Si(100)-(2×1), with one OH and one H on each dimer, and every OH on the same side of the row, C atom (in a molecule with no bond to the surface; bonded to 2 H, O and C) of intact adsorbed EtOH, coverage 0.85 per nm² | HSE06 ΔSCF on r2SCAN+rVV10 geometries (remark: not checked against measurements) | core-level C 1s binding-energy shift (relative to C bonded to 2 H, O and C in gaseous EtOH) -1.47 eV
clean Ru(0001), C atom (bonded to 3 H and N; one of 8 alike) of intact adsorbed Ti(NMe2)4, adsorbed at an areal density of 0.99/nm² | RPBE ΔSCF on r2SCAN+rVV10 geometries (remark: not checked against measurements) | C 1s core-level shift (CLS) from C bonded to 3 H and one N in an isolated TDMAT molecule, referred to the vacuum level by adding the adsorbate-free slab's work function -0.57 eV
hydroxylated α-cristobalite SiO2(101) (single silanols, 4.9 OH/nm²), C atom (in C4H10Al; bonded to 2 H, C and Al; C-C 1.54 Å, C-Al 1.96 Å) of the adsorbed product of the step O-H* + AlEt3 → O-AlEt2* + C2H6, adsorbed at an areal density of 0.61/nm² | HSE06 ΔSCF on r2SCAN+rVV10 geometries (remark: not checked against measurements; the product may have lower forms) | C 1s binding energy minus that of C with bonds to 2 H, C and Al in triethylaluminium vapour -0.74 eV
hydroxylated (-111) surface of monoclinic HfO2 with 2.3 terminal and 2.3 bridging OH groups per nm², C atom (in C6H17HfN2; bonded to 3 H and N; one of 2 alike) of the adsorbed product of the step O-Hf(NEtMe)3* → O-HfH(NEtMe)2* + MeN=CHMe (earlier: Hf(NEtMe)4 binds at O-H and loses NEtMe as HNEtMe), adsorbed at an areal density of 0.76/nm² | r2SCAN ΔSCF on r2SCAN+rVV10 geometries (remark: not checked against measurements; the product may have lower forms) | ΔBE(C 1s) relative to C bonded to 3 H and 1 N in Hf(NEtMe)4(g) -0.20 eV | initial-state component of the C 1s XPS chemical shift relative to carbon bonded to 3 H and N in gaseous tetrakis(ethylmethylamido)hafnium 0.49 eV | final-state term ΔE_final of the C 1s binding-energy shift from C with 3 H and one N as nearest neighbours in Hf(NEtMe)4 vapour -0.69 eV
hydroxylated α-Al2O3(0001), with 15.3 bridging OH per nm², C atom (in a molecule with no bond to the surface; bonded to H and 2 C; one of 5 alike) of intact adsorbed aniline, coverage 0.73 per nm² | HSE06 ΔSCF on r2SCAN+rVV10 geometries (remark: not checked against measurements) | core-level C 1s binding-energy shift (relative to C bonded to H and 2 C in gaseous aniline, 1.39 and 1.40 Å from its heavy neighbours) -0.49 eV
(110) surface of molybdenum with a 2×1 superstructure of oxygen in threefold hollows at half-monolayer coverage, C atom (in C8H8O2Ru; bonded to O and Ru) of reacted tricarbonyl(1,3-cyclohexadiene)ruthenium (split into C8H8O2Ru (on Mo and O) and CO (on Mo)), adsorbed at an areal density of 0.89/nm² | PBEsol ΔSCF on r2SCAN+rVV10 geometries (remark: not checked against measurements; other products may be lower) | core-level C 1s binding-energy shift (relative to C bonded to O and Ru in gaseous Ru(chd)(CO)3, after adding the adsorbate-free surface's work function) -2.00 eV
hydroxylated hexagonal La2O3(0001), with 10.0 OH per nm², C atom (in CH3O3S; bonded to 3 H and S) of the adsorbed product of the step OH* + MeSO3H → O3SMe* + H2O, coverage 0.83 per nm² | PBEsol ΔSCF on r2SCAN+rVV10 geometries (remark: not checked against measurements; one of several forms of this termination; the surface is metastable, as it has a lower form; the product may have lower forms; a little less sure, as it converged slowly) | C 1s BE shift relative to C coordinated to 3 H and one S in methanesulfonic acid (MSA) vapor -1.96 eV
pristine am-InGaZnO4 surface, C atom (in C2H5; bonded to 3 H and C) of reacted InEt3 (split into C4H10In (on O) and C2H5 (on In)), adsorbed at an areal density of 0.86/nm² | r2SCAN ΔSCF on r2SCAN+rVV10 geometries (remark: not checked against measurements; one small patch, and a learned potential made the glass; other products may be lower) | core-level C 1s binding-energy shift (relative to C bonded to 3 H and C in gaseous InEt3) 0.58 eV | initial-state part of the C 1s shift (relative to C bonded to 3 H and C in gaseous InEt3) 1.83 eV | final-state (screening) part of the C 1s shift (relative to C bonded to 3 H and C in gaseous InEt3) -1.25 eV
bare Ir(111), C atom (bonded to H and 2 C, and to Ir of the surface) of intact adsorbed hexafluoroacetylacetone (enol), coverage 0.98 per nm² | RPBE ΔSCF on r2SCAN+rVV10 geometries (remark: not checked against measurements) | core-level C 1s binding-energy shift (relative to C bonded to H and 2 C in gaseous Hhfac, after adding the adsorbate-free surface's work function) -1.84 eV
non-crystalline Si3N4 functionalized with NH2 at 4.3 groups/nm² and NH at 4.3 groups/nm², C atom (in C2H4; bonded to 2 H and C, and to N of the surface) of reacted C2H4 (inserted into a surface Si-N bond), adsorbed at an areal density of 0.86/nm² | r2SCAN ΔSCF on r2SCAN+rVV10 geometries (remark: not checked against measurements; one small patch, and a learned potential made the glass; the surface is metastable, as it has a lower form; other products may be lower) | C 1s BE shift (reference: C attached to C and 2 H in C2H4 vapor) -1.79 eV | ΔBE_initial-state(C 1s) vs. C bonded to 2 H and C in C2H4(g) -0.03 eV | core-hole screening contribution to the C 1s binding energy shift with respect to C bound to 2 H and another C in gaseous C2H4 -1.76 eV
bare monoclinic ZrO2(-111), C atom (bonded to 3 H and O) of intact adsorbed MeOH, coverage 0.75 per nm² | HSE06 ΔSCF on r2SCAN+rVV10 geometries (remark: not checked against measurements) | C 1s core-level shift (CLS) with respect to carbon bonded to 3 H and one O in the free methanol molecule -0.76 eV
SiO2 on 3C-SiC(001), C atom (bonded to 4 Si at 1.85 to 1.89 Å; 1.8 Å into the 3C-SiC from the interface) in a stack | HSE06 ΔSCF (remark: atoms' shifts narrowly missed their lab check; one small model of the interface) | core-level C 1s binding-energy shift (relative to the mean line inside the 3C-SiC) 0.00 eV
bare RuAl(110), C atom (bonded to 3 H and N, and to Ru of the surface; one of 4 alike) of intact adsorbed Ta(NMe2)5, coverage 1.00 per nm² | r2SCAN ΔSCF on r2SCAN+rVV10 geometries (remark: not checked against measurements; at best metastable, as a reacted form is lower) | C 1s XPS chemical shift vs. C bonded to 3 H and N in gas-phase Ta[N(CH3)2]5 (adsorbate-free surface work function added) -0.76 eV | initial-state part of the C 1s shift (relative to C bonded to 3 H and N in gaseous Ta(NMe2)5, after adding the adsorbate-free surface's work function) 1.83 eV | final-state (screening) part of the C 1s shift (relative to C bonded to 3 H and N in gaseous Ta(NMe2)5, after adding the adsorbate-free surface's work function) -2.59 eV
bare TiN(100), C atom (bonded to 2 H and 2 C; one of 2 alike) of intact adsorbed trimethyl(pyrrolidino)silane, coverage 0.86 per nm² | PBEsol ΔSCF on r2SCAN+rVV10 geometries (remark: not checked against measurements; the hole is probably overscreened in this small cell) | core-level C 1s binding-energy shift (relative to C bonded to 2 H and 2 C in gaseous SiMe3(NC4H8), after adding the adsorbate-free surface's work function) -1.18 eV
GaN (10-10) face with all top gallium sites singly occupied by NH2 and all top nitrogen sites singly occupied by hydrogen, C atom (in C6H6N; bonded to H and 2 C; one of 5 alike) of the adsorbed product of the step NH2* + aniline → NHPh* + NH3, adsorbed at an areal density of 1.01/nm² | HSE06 ΔSCF on r2SCAN+rVV10 geometries (remark: not checked against measurements; the product may have lower forms) | core-level C 1s binding-energy shift (relative to C bonded to H and 2 C in gaseous aniline, 1.39 and 1.40 Å from its heavy neighbours) -1.63 eV
bare NiSi(010), in the setting Pnma, whose b is the shortest axis, C atom (bonded to 3 H and C; one of 3 alike) of intact adsorbed GaEt3, coverage 0.89 per nm² | RPBE ΔSCF on r2SCAN+rVV10 geometries (remark: not checked against measurements; the thin slab distorts; the surface is metastable, as it has a lower form; partly dissociated, with a bond stretched by over 18%; at best metastable, as a reacted form is lower) | C 1s core-level shift vs. C bonded to 3 H and C in gaseous TEGa (adsorbate-free surface work function added) -1.57 eV
clean W(110), C atom (bonded to 2 H and C, and to 3 W of the surface) of intact adsorbed (2,4-dimethylpentadienyl)(ethylcyclopentadienyl)ruthenium, adsorbed at an areal density of 0.88/nm² | r2SCAN ΔSCF on r2SCAN+rVV10 geometries (remark: not checked against measurements; partly dissociated, with a bond stretched by over 18%) | core-level C 1s binding-energy shift (relative to C bonded to 2 H, C and Ru in gaseous Ru(EtCp)(dmpd), after adding the adsorbate-free surface's work function) 0.65 eV | initial-state part of the C 1s shift (relative to C bonded to 2 H, C and Ru in gaseous Ru(EtCp)(dmpd), after adding the adsorbate-free surface's work function) 3.16 eV | final-state (screening) part of the C 1s shift (relative to C bonded to 2 H, C and Ru in gaseous Ru(EtCp)(dmpd), after adding the adsorbate-free surface's work function) -2.51 eV
AlN(10-10), with one OH on each top Al and one H on each top N, C atom (in C3H9Si; bonded to 3 H and Si; one of 3 alike) of the adsorbed product of the step O-H* + SiMe3(NMe2) → O-SiMe3* + HNMe2, coverage 1.08 per nm² | HSE06 ΔSCF on r2SCAN+rVV10 geometries (remark: not checked against measurements; the surface is metastable, as it has a lower form; the product may have lower forms) | shift in carbon 1s binding energy from its value for C bonded to 3 H and one Si in N,N-dimethyltrimethylsilylamine vapour -0.89 eV
clean (101)-oriented anatase-type TiO2 surface, C atom (in C3H9Si; bonded to 3 H and Si; one of 3 alike) of the adsorbed product of the step SiMe3(NMe2) → SiMe3* + NMe2*, adsorbed at an areal density of 0.86/nm² | PBEsol ΔSCF on r2SCAN+rVV10 geometries (remark: not checked against measurements; the product may have lower forms) | shift in carbon 1s binding energy from its value for C bonded to 3 H and one Si in N,N-dimethyltrimethylsilylamine vapour -0.21 eV